Computed values

## Ir3Sn7 (Im-3m)
PBE results
net magnetic moment: 0.00 μB/atom

## monoclinic ordered In0.5Al1.5O3 (Cm)
r²SCAN results
net magnetic moment: 0.00 μB/atom

## orthorhombic Ni2(BO3)F (Pna2_1)
r2SCAN+U results
remark: the magnetic order is undecided
net magnetic moment: 0.00 μB/atom

## orthorhombic CsLuBiF7 (Cmcm)
HSE06 results
net magnetic moment: 0.00 μB/atom